Calculated properties

tetragonal SrPrAlO4 in I4mm / r2SCAN meta-GGA / shear elastic modulus 98 GPa / elastic modulus 244 GPa
antiperovskite La3SnC / r²SCAN+rVV10 / shear elastic modulus 45 GPa / elastic modulus 110 GPa
trigonal Na3Ti14N18 in P-31m / r2SCAN meta-GGA / shear elastic modulus 133 GPa / elastic modulus 327 GPa
trigonal MgIn4Sn2Te5I4 in P3m1 / r2SCAN meta-GGA / shear elastic modulus 8 GPa / elastic modulus 21 GPa
Li2TaGa in F-43m / r2SCAN meta-GGA / shear elastic modulus 36 GPa / elastic modulus 94 GPa
monoclinic Ag2SnSe3 in Cc / r2SCAN meta-GGA / shear elastic modulus 8 GPa / elastic modulus 22 GPa
BaLu4Sn4Se in Pmmn / r²SCAN+rVV10 / shear elastic modulus 30 GPa / elastic modulus 79 GPa
SrAu5 in P6/mmm / r2SCAN meta-GGA / shear elastic modulus 27 GPa / elastic modulus 75 GPa
cubic Os4AlSi3 in Im-3m / r2SCAN meta-GGA / shear elastic modulus 134 GPa / elastic modulus 352 GPa
monoclinic YbSc2ZrS6 in C2/m / r²SCAN+rVV10 / shear elastic modulus 40 GPa / elastic modulus 96 GPa
cubic Li9Zn7N8 in F-43m / r2SCAN meta-GGA / shear elastic modulus 88 GPa / elastic modulus 213 GPa
orthorhombic Cs2Rh3Se4 in Fmmm / r2SCAN meta-GGA / shear elastic modulus 12 GPa / elastic modulus 30 GPa
tetragonal Sr2SF2 in I4/mmm / r²SCAN+rVV10 / shear elastic modulus 26 GPa / elastic modulus 68 GPa
tetragonal Rb2KMg2F7 in I4/mmm / r²SCAN+rVV10 / shear elastic modulus 29 GPa / elastic modulus 75 GPa
hexagonal Sc5Ir3 in P63/mcm / DFT (PBEsol) / shear elastic modulus 31 GPa / elastic modulus 86 GPa
orthorhombic Ca2ScO3 in Immm / r2SCAN meta-GGA / shear elastic modulus 96 GPa / elastic modulus 234 GPa